First-principles data

compound, symmetry, method, net moment [μB per atom], experiment
tetragonal MnNi4, #87, r2SCAN, 1.29, "Ni0.8Mn0.2 (alloy): saturation moment per atom 0.43 μB (96 K, at elevated temperature, not extrapolated to 0 K, magnetization)"